DFT results

## trigonal barium protactinium tantalum sulfide (BaPaTaS6) (P-31c, trigonal)
r2SCAN+rVV10 results
closest Ta–S contact distance: 2.45 Å
closest Pa–S contact distance: 2.63 Å
closest Ba–S contact distance: 3.14 Å

## monoclinic intermetallic Ba3Zn4Ga2 (C2/m, monoclinic)
DFT (r2SCAN) results
closest Zn–Ga contact distance: 2.54 Å
closest Ba–Ga contact distance: 3.55 Å
closest Ba–Zn contact distance: 3.57 Å

## monoclinic In5I5Br (C2/m, monoclinic)
r2SCAN+rVV10 results
closest In–I contact distance: 3.21 Å
closest In–Br contact distance: 3.24 Å

## Pd4Ge (P-1)
DFT (r2SCAN) results
closest Pd–Ge contact distance: 2.47 Å

## LaPd2SiP (I4mm)
DFT (r2SCAN) results
closest Si–P contact distance: 2.31 Å
closest Pd–Si contact distance: 2.46 Å
closest La–P contact distance: 3.17 Å

## monoclinic intermetallic Ca8RhPt2 (Cm, monoclinic)
DFT (r2SCAN) results
closest Ca–Pt contact distance: 2.86 Å
closest Ca–Rh contact distance: 2.93 Å

## cubic rubidium vanadium chloride (Rb6VCl8) (Fm-3m, cubic)
r2SCAN+U+rVV10 results
closest V–Cl contact distance: 2.56 Å
closest Rb–Cl contact distance: 3.21 Å

## Sc3Cu2Ga3 (Cmcm)
DFT (r2SCAN) results
closest Cu–Ga contact distance: 2.39 Å
closest Sc–Ga contact distance: 2.87 Å

## hexagonal barium zirconium nitride (BaZr3N4) (P63/mmc, hexagonal)
DFT (r2SCAN) results
closest Zr–N contact distance: 2.21 Å
closest Ba–N contact distance: 2.80 Å

## monoclinic potassium plutonium vanadium sulfide (K2Pu2VS6) (C2/m, monoclinic)
r2SCAN+rVV10 results
closest V–S contact distance: 2.51 Å
closest Pu–S contact distance: 2.70 Å
closest K–S contact distance: 3.14 Å

## tetragonal intermetallic Mn2CoIr9 (P4/mmm, tetragonal)
DFT (r2SCAN) results
closest Co–Ir contact distance: 2.67 Å
Ir–Ir nearest-neighbor distance: 2.67 Å
closest Mn–Ir contact distance: 2.69 Å

## monoclinic potassium cerium plutonium sulfide (K2Ce2PuS6) (C2/m, monoclinic)
r2SCAN+rVV10 results
closest Pu–S contact distance: 2.77 Å
closest Ce–S contact distance: 2.78 Å
closest K–S contact distance: 3.22 Å

## monoclinic hafnium tantalum boride (Hf3TaB4) (Pm, monoclinic)
DFT (r2SCAN) results
B–B nearest-neighbor distance: 1.88 Å
closest Ta–B contact distance: 2.43 Å
closest Hf–B contact distance: 2.46 Å

## monoclinic barium phosphide (BaP2) (Pc, monoclinic)
r2SCAN+rVV10 results
P–P nearest-neighbor distance: 2.19 Å
closest Ba–P contact distance: 3.23 Å

## rhombohedral intermetallic Au5In (R32, rhombohedral)
DFT (r2SCAN) results
Au–Au nearest-neighbor distance: 2.91 Å
closest Au–In contact distance: 2.93 Å

## monoclinic barium magnesium cobalt fluoride (BaMgCoF7) (P21/c, monoclinic)
r2SCAN+U results
closest Co–F contact distance: 1.82 Å
closest Mg–F contact distance: 1.89 Å
closest Ba–F contact distance: 2.60 Å